DFT results

[HSE] PdSbAs (space group No. 31): lowest optical phonon at the zone centre (negative if imaginary) = 83.42 cm⁻¹
[GGA-PBEsol] Ti2NbIn (space group P4/mmm): elastic Debye temperature = 354.2 K
[PET-OMat-S+D3(BJ) (machine-learned potential)] GaY4N5 (space group No. 44): bulk modulus = 116 GPa
[GGA-PBEsol] Al2PAs (space group No. 166): elastic constant C13 = 34.69 GPa, elastic constant C33 = 157.6 GPa, elastic constant C44 = 30.56 GPa, Poisson's ratio (Hill average) = 0.273, Vickers hardness (empirical estimate) = 5.769 GPa, longitudinal speed of sound in a polycrystal = 6.413 km/s
[EAM (force field)] TaAg2Cu3 (space group P4mm) (remark: doubtful: it relaxed to a cell whose proportions differ from the given one's by over 8%; without LO-TO splitting): top optical phonon = 220 cm-1
[r²SCAN] Pb2Cd2S3Te (space group No. 8), +1.6% [010] uniaxial strain, lateral dimensions fixed (remark: doubtful: this method may have relaxed the cell to another structure than the given one): lowest optical phonon at the zone centre (negative if imaginary) = 20.38 cm⁻¹
[DD-r²SCANH] ScAgSeTe (space group R-3m): theoretical smallest direct gap = 1.991 eV
[SevenNet-l3i5+D3(BJ) (machine-learned potential)] LiAuO2 (space group C2/m): lowest optical phonon at the zone centre (negative if imaginary) = -119.2 cm⁻¹
[LDA] MoSi2-type Au2Al (space group No. 139), ε_biax = +1% in the (001) plane, all other strains zero: lowest optical phonon at the zone centre (negative if imaginary) = 101.9 cm⁻¹
[TM] Mg4ZnO5 (space group No. 71) (remark: doubtful): hole mass (harmonic mean over directions) = 2.155 m_e
[Stillinger-Weber (force field)] Cd2HgSe3 (space group Cc), -1.5% biaxial strain in the (001) plane (remark: without LO-TO splitting): top optical phonon = 255 cm-1
[GGA-PBEsol] MgCaO2 (space group No. 160), P = 4 GPa: static permittivity = 6.7